First-principles data

ordered CuIn0.5Al0.5Se0.5S1.5 (space group P1)
functional: GAM
average electron effective mass: 0.18 m_e

ordered Hg0.375Cd0.625S (space group R3m)
functional: PET-MAD-S 1.6 (machine-learned potential)
volume: 26 Å³ per atom

CaIn2S3O (space group Cm)
functional: DFT (PBEsol)
bulk modulus B_0: 58 GPa

LiCu2Si (space group Fm-3m)
functional: PET-OMat-S (machine-learned potential)
formation energy: -0.2 eV per atom

ordered Sr0.5Ca0.5S (space group R-3m)
functional: DFT (PBEsol)
bulk modulus B_0: 57 GPa

Au2Ge2BiSb (space group Pm), under uniaxial strain of -1% in the [001] direction
functional: DFT (r2SCAN)
lowest zone-centre optic mode frequency (negative when imaginary): 37.21 1/cm

HgSbP (space group Cm)
functional: HSE12s
electronic density of states near the Fermi level (within about 0.2 eV): 0.062 states/eV per atom

Ba2CuAuO4 (space group P4/mmm), under biaxial strain of -1% in the (100) plane
functional: PBEsol+D3(BJ)
magnetic moment: 0.0 μ_B/atom

Cd3HgS2Se2 (space group R3m), +3.38% shear strain between [0001] and [11-20]
functional: DFT (LDA)
energy relative to the unstrained structure: 1.328 meV/atom
shearing stress: 0.483 GPa

La3LuO6 (space group P3m1)
functional: DFT (PBEsol)
ε_s: 25

CaCuO2 (space group P4/mmm), under uniaxial strain of -0.75% in the [110] direction
functional: DFT (r2SCAN)
average transverse strain: 0.161 %

Zr3C2N (space group I4/mmm)
functional: DFT (r2SCAN)
cell parameter a: 3.303 angstrom
c lattice constant: 14.03 angstrom
crystallographic density D_x: 6.766 g/cm^3
mean NN distance: 2.325 angstrom

MgPd4Zn2Ga (space group P4/mmm)
functional: optPBE-vdW
formation energy: -0.6 eV per atom

monoclinic wolframite ScNbO4, under uniaxial strain of +2% in the [001] direction
functional: MACE-MPA-0+D3(BJ) (machine-learned potential)
energy relative to the unstrained structure: 2.947 meV/atom
applied uniaxial stress (σ > 0 for tension): 4.023 GPa

MnFe2S4 (space group C2/m)
functional: DFT (r2SCAN)
remark: doubtful: it relaxed to a cell whose proportions differ from the given one's by over 8%
volume: 16 Å³ per atom

Lu2InSn3O6 (space group C2/m), under biaxial strain of -1% in the (010) plane
functional: DFT (r2SCAN)
electronic density of states near the Fermi level (within about 0.4 eV): 0.124 states/eV per atom
energy relative to the unstrained structure: 2.396 meV/atom
mean in-plane stress σ_∥ (positive = tensile): -2.384 GPa

ordered Cd0.6Mg0.4Te (space group Imm2)
functional: DFT (PBEsol)
lowest zone-centre optic mode frequency (negative when imaginary): 29.55 1/cm
directionally averaged lattice thermal conductivity κ_L at 300 K: 3.770 W m⁻¹ K⁻¹
mean κ_lat of the monoisotopic crystal at T = 300 K: 3.823 W m⁻¹ K⁻¹

BaPd3Au2 (space group P6/mmm)
functional: hybrid DFT (HSE06)
remark: doubtful: it includes the strain energy of another functional's geometry
formation energy: -0.6 eV per atom

HfPdNiAl (space group P6_3mc)
functional: DFT (PBEsol)
electron-phonon resistivity at 300 K: 21 micro-ohm cm

KLaTi2O6 (space group C2/m)
functional: SCAN
remark: doubtful
average electron effective mass: 1.51 m_e

Fr2CdH4 (space group I4/mmm)
functional: SOGGA
remark: without LO-TO splitting
highest optical phonon frequency at Γ: 1093 1/cm

Ba2TlTaO6 (space group Fm-3m), using the Ra2TlTaO6 cell parameters
functional: DFT (r2SCAN)
lowest zone-centre optic mode frequency (negative when imaginary): -78.58 1/cm
mean electronic dielectric constant ε_∞: 4.929
static refractive index n(0) averaged over directions: 2.220
refractive index difference n_e − n_o: 0.000

Hf3ScAg4 (space group I4mm)
functional: DFT (r2SCAN)
electronic density of states near the Fermi level (within about 0.2 eV): 0.613 states/eV per atom

Mg6AuAg (space group I4/mmm)
functional: DFT (r2SCAN)
formation energy: -0.2 eV per atom

Hf3VCN2 (space group I4mm)
functional: DFT (r2SCAN)
formation energy: -1.2 eV per atom

ordered Zr0.5Ti0.5GeSb (space group P4mm)
functional: DFT (r2SCAN)
crystallographic density D_x: 7.304 g/cm^3
mean NN distance: 2.798 angstrom
cell parameter a: 3.761 angstrom
c lattice constant: 8.483 angstrom
average Ti-site bond length (9 nearest neighbors): 2.841 angstrom

Mo2H (space group I4_1/amd)
functional: DFT (PBEsol)
elastic modulus C33: 420.8 GPa
elastic modulus C44: 60.19 GPa
Poisson's ratio (Hill): 0.366
longitudinal sound velocity v_l (polycrystalline): 6.115 km/s
S-wave velocity of the polycrystalline material: 2.815 km/s
elastic Debye temperature θ_D: 424.7 K

HfZr3Ge2N2 (space group P3m1)
functional: MACE-MPA-0 (machine-learned potential)
remark: without LO-TO splitting
highest optical phonon frequency at Γ: 436 1/cm

LaNi2Ga (space group P6_3/mmc)
functional: DFT (r2SCAN)
volume: 18 Å³ per atom

LiSrRhF6 (space group P312)
functional: HISS
computed direct band gap: 6.126 eV
G_H: 26.23 GPa
E_Hill: 68.95 GPa
elastic modulus C11: 90.24 GPa
elastic modulus C12: 42.27 GPa
elastic modulus C13: 50.13 GPa

NaFeO6Cl (space group P312)
functional: TM
magnetic moment: 0.2 μ_B/atom

La3As2Se (space group Immm)
functional: hybrid DFT (HSE06)
elastic Debye temperature θ_D: 287.8 K